Computed values

Q: What does DFT-PBEsol give for a Ta-for-Y substitution (Ta_Y) in tetragonal Mg-Y compound Mg2Y [I4_1/amd] (1/8 substitution)?
A: The substitutional energy is 1.8 eV.

Task: estimate the DFT-HSE06 result for Ti substituting for Ta (site 1 of 2) in Ta3V2CN4 [P-6m2] (1 in 12).
Answer: substitutional energy -0.2 eV

Q: What does DFT-PBEsol give for a vanadium-for-Fe substitution (8-fold site) in eta-Fe5Si3 (1/20 substitution)?
A: The substitutional energy is 0.5 eV.

Task: estimate the DFT-PBEsol result for a Zn-for-Li substitution (Zn_Li) (site 3 of 3) in monoclinic lithium tantalum oxide Li3TaO4 [P2/c] (1/12 substitution).
Answer: substitutional energy 4.1 eV

Q: What does DFT-r2SCAN give for a Pt-for-Ti substitution (Pt_Ti) in ramsdellite TiO2 [Pnma] (1/8 substitution)?
A: The substitutional energy is 8.4 eV.

Q: What does rev-vdW-DF2 give for a Se-for-As substitution (Se_As) (site 2 of 4) in rhombohedral indium gallium aluminum arsenide InGa2Al3As6 [R3] (1/24 substitution) (remark: doubtful: it includes the strain energy of another functional's geometry)?
A: The substitutional energy is 0.2 eV.

Q: What does TM give for a Nb-for-Si substitution (Nb_Si) in hexagonal MoSi2 (1/18 substitution) (remark: doubtful: it includes the strain energy of another functional's geometry)?
A: The substitutional energy is 2.6 eV.

Q: What does DFT-r2SCAN give for Ti substituting for In in InSbF6 [C2/m] (1 in 4) (remark: doubtful: the cells may differ in a second way, such as a distortion that only some of them made, so their differences needn't come from the stated change)?
A: The substitutional energy is -3.5 eV.

Task: estimate the BLYP result for Au substituting for Nb in Nb3Te4 [P63/m] (1 in 12) (remark: doubtful: it includes the strain energy of another functional's geometry).
Answer: substitutional energy 1.2 eV

Task: estimate the DFT-HSE06 result for a B-for-Ga substitution (B_Ga) in orthorhombic ordered In0.75Ga0.25As [Amm2] (1/4 substitution) (remark: doubtful: it includes the strain energy of another functional's geometry).
Answer: substitutional energy 2.3 eV

Q: What does BEEF-vdW give for a Bi-for-Ti substitution (Bi_Ti) (site 5 of 6) in Magnéli phase Ti6O11 (1/12 substitution) (remark: doubtful: it includes the strain energy of another functional's geometry)?
A: The substitutional energy is 5.2 eV.

Q: What does PET-OMat-S (machine-learned potential) give for a Li-for-Ga substitution (Li_Ga) (14-fold site) in cubic Sc-Co-Ga compound ScCoGa3 [Pm-3m] (1/18 substitution)?
A: The substitutional energy is -0.4 eV.

Task: estimate the DFT (LDA) result for a Sn-for-P substitution (Sn_P) (site 1 of 5) in orthorhombic ordered In0.375Ga0.625P [Amm2] (1/16 substitution) (remark: doubtful: it includes the strain energy of another functional's geometry).
Answer: substitutional energy 1.6 eV

Task: estimate the r²SCAN+SOC result for Ge substituting for Si in Cu2ZnSiSe2Te2 [C2] (1 in 4) (remark: doubtful: it includes the strain energy of another functional's geometry).
Answer: substitutional energy 0.2 eV

Task: estimate the DFT (LDA) result for a Cu-for-Ir substitution (Cu_Ir) in rhombohedral Ir-Rh compound IrRh [R-3m] (1/16 substitution) (remark: doubtful: it includes the strain energy of another functional's geometry).
Answer: substitutional energy 0.2 eV

Q: What does DFT-r2SCAN give for a Mg-for-Cd substitution (Mg_Cd) in tetragonal Cd1 Cu2 Ge1 Te4 [I-42m] (1/4 substitution)?
A: The substitutional energy is -0.9 eV.

Q: What does r²SCAN+SOC give for a Sb-for-Sn substitution (Sb_Sn) in hexagonal Y-Rh-Sn compound YRh2Sn [P6_3/mmc] (1/8 substitution) (remark: doubtful: it includes the strain energy of another functional's geometry)?
A: The substitutional energy is -0.3 eV.

Task: estimate the DFT-PBEsol result for a Cr-for-Mo substitution (Cr_Mo) (site 1 of 2) in monoclinic tantalum niobium molybdenum carbide Ta4NbMo2C7 [Cm] (1/6 substitution).
Answer: substitutional energy 0.4 eV

Task: estimate the rVV10 result for a Pd-for-Si substitution (Pd_Si) (site 2 of 2) in monoclinic Se2 Si1 [P2_1/c] (1/8 substitution).
Answer: substitutional energy 1.9 eV

Q: What does DFT-r2SCAN give for a Ta-for-Hf substitution (Ta_Hf) in rhombohedral Hf-Cr-Mn compound Hf2Cr3Mn [R-3m] (1/8 substitution)?
A: The substitutional energy is 0.0 eV.

Task: estimate the r²SCAN+SOC result for a Si-for-Ga substitution (Si_Ga) in rhombohedral Ba-Au-Zn-Ga compound Ba2Au6ZnGa [R-3m] (1/4 substitution) (remark: doubtful: it includes the strain energy of another functional's geometry).
Answer: substitutional energy 0.0 eV

Task: estimate the DFT (LDA) result for a S-for-Cl substitution (S_Cl) (site 1 of 2) in rhombohedral sodium lead manganese chloride Na2PbMnCl6 [R3] (1/24 substitution) (remark: doubtful: it includes the strain energy of another functional's geometry).
Answer: substitutional energy 2.1 eV

Q: What does DFT-PBEsol give for an I-for-Cl substitution (I_Cl) in cubic rubidium niobium chloride Rb2NbCl6 [Fm-3m] (1/24 substitution)?
A: The substitutional energy is 1.0 eV.

Q: What does vdW-DF-C09 give for a S-for-F substitution (S_F) (site 1 of 2) in monoclinic indium titanium fluoride In2TiF6 [C2/m] (1/18 substitution) (remark: doubtful: it includes the strain energy of another functional's geometry)?
A: The substitutional energy is 4.3 eV.